zinc-blende SnC (space group F-43m), (110) surface, 8.9 Å film, hydrogen-capped
functional: r²SCAN
CBM depth below vacuum: 2.60 eV

roquesite (copper indium sulfide), (110)-oriented surface, 3.9 Å film
functional: PBEsol+D3
CBM depth below vacuum: 4.13 eV
experiment: CuInS2 (chalcopyrite, I-42d): electron affinity = 4.04 eV

magnesium phosphide (Mg₃P₂) (space group P3̄m1), (112̄0)-oriented surface, 8.3 Å film
functional: PBE
CBM depth below vacuum: 3.40 eV

ordered Si₀.₅Ge₀.₅ (space group Pmm2), (010)-oriented surface, 21.8 Å film, hydrogen-capped
functional: HSE06@PBE
CBM depth below vacuum: 3.46 eV

AlInPAs (space group R3m), (112̄0)-oriented surface, 16.3 Å film
functional: PBEsol
CBM depth below vacuum: 4.16 eV

3R-gallium selenide, 2D form, 1 layer
functional: PBEsol+D3(BJ)
CBM depth below vacuum: 3.61 eV
experiment: GaSe (phase not stated): electron affinity = 3.35 eV

MgInAlO4 (space group R3m), (11-20) surface, 8.2 Å film
functional: PBE
CBM depth below vacuum: 3.69 eV

MoSeTe (space group P-3m1), sheet, 2 layers
functional: optB88-vdW
CBM depth below vacuum: 4.58 eV